Within HSEsol, ordered W0.625Mo0.375 in Pm, monoclinic is found to have an electronic DOS in a window of about ±0.2 eV centered on the Fermi energy of 0.307 states/eV per atom.
In4NAs3 in R3m (-2.4% biaxial strain in the (0001) plane) was studied in TM, where its electronic DOS in a window of about ±0.2 eV centered on the Fermi energy equals 0.114 states/eV per atom, its ΔE vs. the undeformed cell equals 10.95 meV per atom and its mean in-plane stress σ_∥ (positive = tensile) equals -2.815 GPa.
Within GGA-PBEsol, V2PdC in R3m, rhombohedral is found to have an electronic DOS in a window of about ±0.2 eV centered on the Fermi energy of 0.846 states/eV per atom, an average Fermi velocity of 2.552 10⁵ m/s, a G_H of 97.38 GPa, a Hill-averaged Young's modulus of 255.8 GPa, a c11 of 373.5 GPa and a c12 of 151.8 GPa.
Within r²SCAN, Y2Cu2In in Immm, orthorhombic (on the lattice of Y2Ir2In) is found to have an electronic DOS in a window of about ±0.2 eV centered on the Fermi energy of 0.727 states/eV per atom, a polarization-averaged intraband plasma energy of 4.105 eV and a product of resistivity and electron mean free path, averaged over directions of 14.50 10⁻¹⁶ Ω m².
Within rev-vdW-DF2, YNiB2 in Amm2, orthorhombic (at 2 GPa) is found to have an electronic DOS in a window of about ±0.2 eV centered on the Fermi energy of 0.664 states/eV per atom and an average Fermi velocity of 2.617 10⁵ m/s.
Within r²SCAN, FeIr2Cd3 in P4/mmm (on the lattice of FeIr2Al3) is found to have an electronic DOS in a window of about ±0.2 eV centered on the Fermi energy of 0.417 states/eV per atom, a spin polarization around the Fermi energy of -46.82 % and a largest on-site spin moment of 2.614 μB.
Within GGA-PBEsol, Sr2SnPbSi in Pm, monoclinic (+2.4% biaxial strain in the (010) plane, other dimensions held) is found to have an electronic DOS in a window of about ±0.2 eV centered on the Fermi energy of 0.484 states/eV per atom, a ΔE vs. the undeformed cell of 9.920 meV per atom and a mean in-plane stress σ_∥ (positive = tensile) of 1.987 GPa.
Within SOGGA, delta-AuSn in P63/mmc, hexagonal (+1% uniaxial strain along [11-20]) is found to have an electronic DOS in a window of about ±0.2 eV centered on the Fermi energy of 0.321 states/eV per atom and an average Fermi velocity of 11.26 10⁵ m/s.
CdGe3C2 in P3m1, trigonal (at 5 GPa) was studied in HISS, where its electronic DOS in a window of about ±0.2 eV centered on the Fermi energy equals 0.198 states/eV per atom.
SrPt3Zn2 in P6/mmm, hexagonal was studied in rMS-RPBEl, where its electronic DOS in a window of about ±0.2 eV centered on the Fermi energy equals 0.354 states/eV per atom.
Within r²SCAN, Z-phase TaCrN in P4/nmm (+0.5% biaxial strain in the (100) plane) is found to have an electronic DOS in a window of about ±0.2 eV centered on the Fermi energy of 0.339 states/eV per atom, a ΔE vs. the undeformed cell of 0.994 meV per atom and a mean in-plane stress σ_∥ (positive = tensile) of 2.856 GPa.
Within r²SCAN, ZrNb3C4 in Cmmm, orthorhombic is found to have an electronic DOS in a window of about ±0.2 eV centered on the Fermi energy of 0.341 states/eV per atom.
Sc3NiAu2 in P4/mmm, tetragonal was studied in r²SCAN, where its electronic DOS in a window of about ±0.2 eV centered on the Fermi energy equals 0.656 states/eV per atom, its polarization-averaged intraband plasma energy equals 5.602 eV, its unscreened plasma energy in the basal plane equals 6.003 eV, its product of resistivity and electron mean free path, averaged over directions equals 9.663 10⁻¹⁶ Ω m², its in-plane ρλ product equals 8.711 10⁻¹⁶ Ω m² and its bulk resistivity × MFP, c direction equals 12.36 10⁻¹⁶ Ω m².
TiTaInC in P-6m2 (on the lattice of TiVInC) was studied in r2SCAN+SOC, where its electronic DOS in a window of about ±0.2 eV centered on the Fermi energy equals 0.309 states/eV per atom.
Within GGA-PBEsol, NiAuTe in P4/nmm, tetragonal is found to have an electronic DOS in a window of about ±0.2 eV centered on the Fermi energy of 0.490 states/eV per atom, a G_H of 22.47 GPa, a Hill-averaged Young's modulus of 63.23 GPa, a c11 of 139.4 GPa, a c12 of 92.78 GPa and a c13 of 93.81 GPa.
Within MS-PBEl, Hf3Cu2 in I4/mmm, tetragonal (at 4 GPa) is found to have an electronic DOS in a window of about ±0.2 eV centered on the Fermi energy of 0.717 states/eV per atom.